Simulation summary

Compound & Symmetry & Functional & Volume [Å³/atom] \\
\hline
triclinic Sn$_2$Bi$_4$Pb$_5$Te$_{13}$ & P-1, #2 & r2SCAN & 36.0 \\
tetragonal Al$_2$FeN$_3$ & I-4m2, #119 & r2SCAN & 10.7 \\
tetragonal Sn$_2$CuIrHf$_2$ & P-4m2, #115 & r2SCAN & 20.4 \\
orthorhombic SnMn$_2$Te$_4$ & Pnma, #62 & r2SCAN+rVV10 & 30.3 \\
tetragonal Ga$_9$Zn$_5$Ge$_5$BN$_{20}$ & I-4, #82 & r2SCAN & 11.0 \\
VFe2Al3 & P-3m1 & r2SCAN & 13.1 \\
orthorhombic Ag$_3$AsSe$_4$ & Pmn2$_1$, #31 & r2SCAN+rVV10 & 24.6 \\
monoclinic Ge$_2$SeS & P2$_1$/m, #11 & optB86b-vdW & 22.0 \\